First-principles data

r2SCAN meta-GGA run on ZnMgSiO4 in R3, rhombohedral finished: shear modulus G = 37 GPa, Young's modulus E = 101 GPa
Boltzmann equation in r²SCAN run on YVB2O6 in R-3, rhombohedral, temperature: 300 (remark: without scattering by spins) finished: directionally averaged lattice contribution to the thermal conductivity at 300 K (DFT, r2SCAN) = 9 W/mK, 300 K lattice thermal conductivity (LTC) in the lowest-κ direction from r2SCAN Boltzmann transport calculations = 8.18 W/mK, anisotropy factor κ_lat(max)/κ_lat(min) at T = 300 K from the BTE with the r2SCAN meta-GGA = 1.15
HSE06 hybrid DFT run on Zr4MgN6 in C2/m, monoclinic (remark: without LO-TO splitting) finished: highest phonon wavenumber at q = 0 (without LO–TO splitting) = 716 cm-1
r2SCAN meta-GGA run on ZnNbSi in Cmcm, orthorhombic finished: ΔH_f = -0.28 eV atom⁻¹
r²SCAN+rVV10 run on Ag6TlSe in Cmcm finished: density ρ = 9.75 g/cm^3, cohesive energy of the solid = 3.10 eV atom⁻¹, DOS(E_F) = 0.207 per eV per atom
r2SCAN meta-GGA run on Sc2AsTe in P63/mmc, hexagonal finished: density ρ = 5.31 g/cm^3, decomposition energy (negative if stable) = -30 meV per atom, DOS(E_F) = 0.54 per eV per atom
r²SCAN+rVV10, for the best-conducting or the mean polarisation run on Pd3Mg3LiGeSb2 in Imm2, orthorhombic finished: E_pl of the lowest plasmon mode (best-conducting or average polarization) = 2.06 eV
r2SCAN meta-GGA run on Cu2Co2Ca in I4/mmm, tetragonal finished: density ρ = 6.07 g/cm^3, decomposition energy (negative if stable) = 345 meV per atom, cohesive energy of the solid = 3.58 eV atom⁻¹, DOS(E_F) = 0.58 per eV per atom
r²SCAN+rVV10 run on K2HfTe2Cl in P63/mmc (remark: the magnetic order is undecided) finished: total magnetic moment per atom = 0.03 μ_B/atom
r2SCAN meta-GGA run on Zr6AuIn in F4132 finished: bulk modulus B = 112 GPa
r2SCAN meta-GGA run on Mo2VLiSe6 in P63/mcm, hexagonal finished: total magnetic moment per atom = 0.00 μ_B/atom
r²SCAN+rVV10 run on Al2KGeAs in P21/c, monoclinic finished: LTC in the direction of easiest heat flow at 300 K from the phonon Boltzmann equation at the r2SCAN level = 7.10 W/mK
HSE06 hybrid DFT run on AlLaSr2Ge2O9 in Cmcm, orthorhombic finished: computed minimum direct energy gap = 5.16 eV
B3LYP, of the electrons alone, at long wavelengths run on Li2ZnAl2(CN2)5 in C222 finished: birefringence Δn = 0.483
r²SCAN+U run on CdCu2O4 in I41/a, tetragonal finished: four-phonon contribution to the total scattering rate of heat-carrying phonons at 300 K (BTE, r2SCAN+U) = 5.6 %, enhancement of lattice thermal conductivity by isotopic purification at 300 K (r2SCAN+U) = 1.3 %
r2SCAN meta-GGA run on Co3B in Cmcm finished: ΔH_f = -0.10 eV atom⁻¹